DFT results

Formula & Theory & Remark & Result \\
\hline
pentavanadium trisilicide on InGaAs$_{2}$ (001) & r2SCAN with HSE06 band edges & this method failed its lab check & electron Schottky barrier -0.04 eV; hole Schottky barrier 0.56 eV \\
crystalline Al3Ti on amorphous Al2O3 & r2SCAN with HSE06 band edges & a learned potential made the glass; doubtful & hole Schottky barrier 5.042 eV \\
Ba$_{2}$ZrS$_{4}$ (001) [I4/mmm] with a Si$_{3}$Ge (110) [P$\bar{4}$m2] [diamond structure (100)] overlayer & r2SCAN+rVV10 with HSE06 band edges & - & VBM of the film relative to the substrate 1.69 eV; CBM of the film relative to the substrate 1.16 eV \\
Au$_{3}$Zn on AlGaN$_{2}$ (0001) & r2SCAN with HSE06 band edges & this method failed its lab check & electron Schottky barrier 1.75 eV; hole Schottky barrier 2.43 eV \\
gallium nitride/amorphous Mg$_{0.5}$Si$_{0.5}$O$_{0.91}$N$_{0.39}$ interface & dielectric-dependent PBE0 & a learned potential made the glass & calculated insulator band gap 5.693 eV \\
junction between Zn$_{x}$Mg$_{1-x}$Te (x = 0.8125) and Hg$_{x}$Cd$_{1-x}$Se (x = 0.0625), pseudomorphic on Hg$_{0.0625}$Cd$_{0.9375}$Se(110) & HSE06 with spin–orbit coupling & - & CBM of the second layer relative to the first layer -1.419 eV; VBM of the first layer relative to the second layer 0.599 eV; calculated energy gap of the first layer 2.083 eV; calculated energy gap of the second layer 1.263 eV \\
yttrium diboride (10$\bar{1}$0) [P6/mmm] on AgScSe$_{2}$ (10$\bar{1}$0) [P$\bar{3}$m1] & r2SCAN+rVV10 & - & d$_{min}$ (film–substrate) 1.99 angstrom; interfacial dipole -0.99 eV \\
indium nitride (10$\bar{1}$0) [P6$_{3}$mc] with a hafnium triselenide (101) [P2$_{1}$/m] overlayer & r2SCAN+rVV10 with HSE06 band edges & - & VBM of the film relative to the substrate 1.63 eV; CBM of the film relative to the substrate 1.78 eV \\